Computed values

Crystal, Space group, Theory, Oxygen K-edge XANES linear dichroic signal [Mb], BSE core-exciton binding energy of the first O K-edge peak [eV]
BeRuNOF5, "P-1, triclinic", BSE on r2SCAN, 10.28, 5.3
KBOF3, P-1, BSE on r2SCAN, 17.40, 7.8
RbHfNOF6, "P3m1, trigonal", BSE on r2SCAN, 13.83, 7.0
AlNOF4, "Pmmn, orthorhombic", BSE on r2SCAN, 14.39, 6.3